## clean α-Al<sub>2</sub>O<sub>3</sub>(1-102), surface Al atom (bonded to 5 O, and to Cl of the adsorbate; level with the adsorbate-free surface's top heavy atom) beside reacted SiMe3Cl (split into C3H9Si (on O) and Cl (on Al)), 0.82 nm⁻² coverage
PBEsol ΔSCF on r²SCAN+rVV10 geometries results
remark: its lab check passed, but had no case like this; its calibration, in a metal, may not carry over; other products may be lower
binding energy E<sub>b</sub> of the aluminum 2p3/2 level with respect to the vacuum level of the surface without adsorbates (calibrated to one measured line): 78.89 eV